With r2SCAN+rVV10//rev-vdW-DF2, we obtain for N atom on hexafluoroacetylacetonate-precovered Ru(0001), 1.3 hfac per nm² (1.59 nm² cell, hfac: hexafluoroacetylacetonate) (remark: the same calculation in rev-vdW-DF2 missed its lab check on clean surfaces; the clean surface's cell may differ in width) a change in E_ads with respect to the pristine surface (positive = less strongly bound) of -0.04 eV. With optB88-vdW//rev-vdW-DF2, we obtain for H2O on (CH3)3CN-precovered Mo(110) (2.9 (CH3)3CN/nm²) (cell cross-section 1.75 nm^2) (remark: the same calculation in rev-vdW-DF2 missed its lab check on clean surfaces; the clean surface's cell may differ in width) a change in E_ads with respect to the pristine surface (positive = less strongly bound) of 0.16 eV. Calculations on C2 on Al/Co-terminated CoAl(110) in the presence of preadsorbed iodine (3.3 × 10¹⁴ atoms/cm²) (cell cross-section 0.91 nm^2) with rev-vdW-DF2 (remark: this method missed its lab check on clean surfaces; the program warned about an electronic state) yield a change in E_ads with respect to the pristine surface (positive = less strongly bound) of -0.12 eV. Calculations on Cu(dmap)2 adsorbed on Al-terminated θ-CuAl2(001) precovered with 1.1 dmap per nm² (1.83 nm² cell, dmap: 1-dimethylamino-2-propoxide) with r2SCAN+rVV10//rev-vdW-DF2 (remark: the same calculation in rev-vdW-DF2 missed its lab check on clean surfaces; the surface itself rearranges; a bond is so stretched that an adsorbate may be little more than its pieces; the clean surface was searched harder than the layer; it binds differently on the clean surface) yield a change in E_ads with respect to the pristine surface (positive = less strongly bound) of 0.77 eV.